Q: What does r²SCAN+rVV10 give for the band of the Si-O stretch of OH bonded to Si (the lower in wavenumber of 2 such; one mode per cell) at the reacting site before the step O-Hf(C5H5)(NMe2)2* → O-HfH(C5H5)(NMe2)* + MeN=CH2 (earlier: HfCp(NMe2)3 binds at O-H and loses NMe2 as HNMe2) on (101) surface of α-cristobalite SiO2 with 4.9 Q³ silanols/nm² (A_cell = 1.6 nm²)?
A: The average bond length for the stretching mode is 1.634 angstrom and the Cartesian interatomic force constant along the bond is 25.1 eV/Å².